1. hydroxylated (1̄11) surface of monoclinic HfO₂ with 2.3 terminal and 2.3 bridging OH groups per nm², O atom (bonded to Ru; one of 2 alike) of intact adsorbed RuO4, 0.76 nm⁻² coverage: r²SCAN on r²SCAN+rVV10 geometries (remark: less sure, as electrons probably drifted into a level that the hole pulls down) Bader charge of O (with the core hole, counting its charge) -0.40 e, adsorbate's gain of Bader electrons with the core hole (which overstates the charge transfer) 0.57